{"formula": "MgZn5O6", "sg": "P-3m1", "case": "+0.5% uniaxial strain along [0001]", "xc": "MACE-MPA-0 (machine-learned potential)", "E(ε) − E(0) [meV/atom]": 0.187, "uniaxial tensile stress (negative in compression) [GPa]": 1.189}
{"formula": "3R-MoS2", "sg": "R3m", "case": "+1% uniaxial strain along [0001]", "xc": "rev-vdW-DF2", "E(ε) − E(0) [meV/atom]": 0.094, "uniaxial tensile stress (negative in compression) [GPa]": 0.429}